{"compound": "monoclinic Gd₂ZnGa₃", "space_group": "#8", "method": "DFT-r2SCAN", "magnetisation [T]": 1.47, "spin polarisation at Fermi level [%]": 30}
{"compound": "trigonal TlPbNpCl₆", "space_group": "#163", "method": "r2SCAN+U", "magnetisation [T]": 0.15}
{"compound": "ScIn", "space_group": "Cmcm", "method": "DFT-r2SCAN", "magnetisation [T]": 0.097, "spin polarisation at Fermi level [%]": 25}
{"compound": "rhombohedral Na₄MnPu₃S₈", "space_group": "#166", "method": "DFT-r2SCAN", "magnetisation [T]": 0.29, "spin polarisation at Fermi level [%]": 100}
{"compound": "tetragonal HfFe₄P₂", "space_group": "#136", "method": "DFT-r2SCAN", "magnetisation [T]": 1.21, "spin polarisation at Fermi level [%]": -44}
{"compound": "triclinic ordered AmSe₁.₇₅S₀.₂₅", "space_group": "#1", "method": "DFT-r2SCAN", "magnetisation [T]": 1.00, "spin polarisation at Fermi level [%]": 90}
{"compound": "hexagonal Gd₂Co₇", "space_group": "#194", "method": "DFT-r2SCAN", "magnetisation [T]": 0.38, "spin polarisation at Fermi level [%]": 68, "experimental value": "Gd2Co7 (phase not stated): saturation moment per atom = 0.267 μB (4.2 K, crystalline compound)"}
{"compound": "trigonal RbMgUCl₆", "space_group": "#163", "method": "r2SCAN+U", "magnetisation [T]": 0.12}
{"compound": "hexagonal Y₂HfZn₆", "space_group": "#191", "method": "DFT-r2SCAN", "magnetisation [T]": 0.039, "spin polarisation at Fermi level [%]": -15}
{"compound": "tetragonal Fe₃Ge", "space_group": "#139", "method": "DFT-r2SCAN", "magnetisation [T]": 1.84, "spin polarisation at Fermi level [%]": -37, "experimental value": "Fe3Ge (ε (hexagonal), P63/mmc): saturation moment per atom = 1.65 μB"}
{"compound": "CrRhAsO6", "space_group": "P-31c", "method": "r2SCAN+U", "magnetisation [T]": 0.27, "spin polarisation at Fermi level [%]": 100}
{"compound": "EuHAt", "space_group": "P4/nmm", "method": "r2SCAN+rVV10", "magnetisation [T]": 1.03}
{"compound": "tetragonal HfMn₂Ge₂", "space_group": "#139", "method": "DFT-r2SCAN", "magnetisation [T]": 0.74, "spin polarisation at Fermi level [%]": 6}
{"compound": "orthorhombic ScCoAs", "space_group": "#62", "method": "DFT-r2SCAN", "magnetisation [T]": 0.24, "spin polarisation at Fermi level [%]": -30}
{"compound": "triclinic Li₄V₃(CO₃)₆", "space_group": "#2", "method": "r2SCAN+U", "magnetisation [T]": 0.27, "spin polarisation at Fermi level [%]": 100}
{"compound": "tetragonal SrEuCu₂Se₂F₂", "space_group": "#99", "method": "DFT-r2SCAN", "magnetisation [T]": 0.57}